Li2BaPb3 [P6/mmm, no. 191], (30-31) surface | GGA-PBEsol | workfunction: 3.4 eV
orthorhombic palladium monogermanide, (101) surface | GGA-PBEsol | workfunction: 4.8 eV
Ag6Cd [R-3, no. 148], (70-71) surface | r2SCAN meta-GGA | workfunction: 4.2 eV
ZrW7 [P4/mmm], (312) surface | r2SCAN meta-GGA | workfunction: 4.0 eV
Sr2CuCoN2 [P4_2/mnm, no. 136], (001) surface | r2SCAN meta-GGA | workfunction: 1.9 eV
CuCo4Se8 [F-43m, no. 216], (100) surface, treated as non-magnetic | r2SCAN meta-GGA | workfunction: 5.5 eV
Y3Hf2N4 [C2/m, no. 12], (201) surface | r2SCAN meta-GGA | workfunction: 2.8 eV
Ca2PdZn2 [Immm, no. 71], (013) surface | r2SCAN meta-GGA | workfunction: 3.1 eV
C54 titanium disilicide [Fddd, no. 70], (101) surface | r2SCAN meta-GGA | workfunction: 5.0 eV [expt.: TiSi2 (Fddd): work function 4 eV]
Fe3Ni [Cmmm, no. 65], (010) surface | r2SCAN meta-GGA | workfunction: 4.7 eV
Ta2Ni3Ga [P6_3/mmc, no. 194], (11-20) surface | r2SCAN meta-GGA | workfunction: 4.6 eV
Sc4C5 [Pbam, no. 55], (201) surface | r2SCAN meta-GGA | workfunction: 2.9 eV
YPb3 [Pm-3m, no. 221], (111) surface | r2SCAN meta-GGA | workfunction: 3.8 eV
ZrMoSi [Pnma, no. 62], (210) surface | r2SCAN meta-GGA | workfunction: 4.3 eV
Mg3Ag2Ga9 [Immm, no. 71], (100) surface | r2SCAN meta-GGA | workfunction: 4.3 eV
MgPd3Sn [Cmcm, no. 63], (001) surface | r2SCAN meta-GGA | workfunction: 4.5 eV